DFT results

RuRh4Pd2 intermetallic (R-3m) / DFT-PBEsol / density 12.51 g/cm^3 / E_compound − E_competing phases 32 meV per atom / density of states at the Fermi energy 1.56 per eV per atom
scandium oxyfluoride (R-3m) / r²SCAN+rVV10 / density 4.13 g/cm^3 / E_compound − E_competing phases 67 meV per atom / E_coh per atom 6.71 eV/atom
Co7NiGe16 (Fm-3m) / DFT-r2SCAN / density 7.70 g/cm^3 / E_compound − E_competing phases 53 meV per atom / E_coh per atom 4.19 eV/atom / density of states at the Fermi energy 0.34 per eV per atom
Fe2Ga5Si (Pnnm) / DFT-r2SCAN / density 6.64 g/cm^3 / E_compound − E_competing phases 64 meV per atom / E_coh per atom 3.59 eV/atom / density of states at the Fermi energy 0.14 per eV per atom
hafnium zirconium sulfide HfZr2S6 (P-31m) / r²SCAN+rVV10 / density 4.51 g/cm^3 / E_compound − E_competing phases 0 meV per atom / E_coh per atom 5.91 eV/atom
zinc aluminum tin phosphide ZnAl2SnP4 (I-4) / r²SCAN+rVV10 / density 3.52 g/cm^3 / E_compound − E_competing phases 1 meV per atom / E_coh per atom 3.85 eV/atom
MoAl3 (Immm), no spin / DFT-r2SCAN / density 4.93 g/cm^3 / E_coh per atom 4.39 eV/atom / density of states at the Fermi energy 0.822 per eV per atom
Sc3TiC2 (R-3m) / DFT-r2SCAN / density 3.48 g/cm^3 / E_compound − E_competing phases 55 meV per atom / E_coh per atom 5.92 eV/atom / density of states at the Fermi energy 0.46 per eV per atom
h-BN-type ZnO (P63/mmc) / DFT (LDA) / density 6.21 g/cm^3 / E_compound − E_competing phases 63 meV per atom [experiment: ZnO (P63mc): density 5.67 g/cm³ (298 K)]
corundum-type gallium oxide / DFT-r2SCAN / density 6.46 g/cm^3 / E_compound − E_competing phases 18 meV per atom / E_coh per atom 4.91 eV/atom [experiment: density 6.4 g/cm³ (α); Ga2O3 (C2/m): cohesive energy 4.94 eV per atom (heats of formation)]
LiMg6Zn3Be3ScS14 (Pm) / DFT-r2SCAN / density 2.95 g/cm^3 / E_compound − E_competing phases 50 meV per atom / E_coh per atom 4.04 eV/atom
AlMgSbSe (Pca2_1) / r²SCAN+rVV10 / density 3.78 g/cm^3 / E_compound − E_competing phases 73 meV per atom / E_coh per atom 3.55 eV/atom
magnesium nickel oxide Mg3NiO4 (Cm) / r²SCAN+U / density 3.42 g/cm^3 / E_compound − E_competing phases 217 meV per atom
NaSc2Nb4Co intermetallic (P4/nmm) / DFT-r2SCAN / density 5.54 g/cm^3 / E_compound − E_competing phases 69 meV per atom / E_coh per atom 4.95 eV/atom / density of states at the Fermi energy 0.85 per eV per atom
strontium iridium beryllium boride SrIr2BeB (Fdd2) / DFT-PBEsol / density 10.30 g/cm^3 / E_compound − E_competing phases 56 meV per atom / density of states at the Fermi energy 0.30 per eV per atom
NH4TlGe2Cl6 (P2_1) / r²SCAN+rVV10 / density 3.34 g/cm^3 / E_coh per atom 3.22 eV/atom
BaB5C2N2H3 (Cm) / DFT-r2SCAN / density 3.12 g/cm^3 / E_compound − E_competing phases 44 meV per atom / E_coh per atom 5.65 eV/atom
Ca2PtGa3 intermetallic (Cm) / DFT-r2SCAN / density 6.52 g/cm^3 / E_compound − E_competing phases 2 meV per atom / E_coh per atom 3.85 eV/atom / density of states at the Fermi energy 0.31 per eV per atom
In2Sr3BaO6Cl2 (P-42_1m) / r²SCAN+rVV10 / density 5.37 g/cm^3 / E_compound − E_competing phases 19 meV per atom / E_coh per atom 5.02 eV/atom
CsNaLa2Th5Sb8 (P3m1) / r²SCAN+rVV10 / density 7.22 g/cm^3 / E_compound − E_competing phases 35 meV per atom / E_coh per atom 4.88 eV/atom / density of states at the Fermi energy 0.42 per eV per atom
calcium titanium oxide CaTi2O4 (Cmcm) / r²SCAN+U / density 4.28 g/cm^3 / E_compound − E_competing phases -65 meV per atom
aluminum carbide (R-3c) / DFT-r2SCAN / density 2.87 g/cm^3 / E_compound − E_competing phases 285 meV per atom / E_coh per atom 5.25 eV/atom [experiment: Al4C3 (hexagonal, R-3m): density 2.95 g/cm³ (298 K)]
Hg5Cd12GeSe6S12 (P1) / r²SCAN+rVV10 / density 5.83 g/cm^3 / E_compound − E_competing phases 55 meV per atom / E_coh per atom 2.69 eV/atom
Be2SnSiP4 (I-4) / r²SCAN+rVV10 / density 3.31 g/cm^3 / E_compound − E_competing phases 15 meV per atom / E_coh per atom 4.14 eV/atom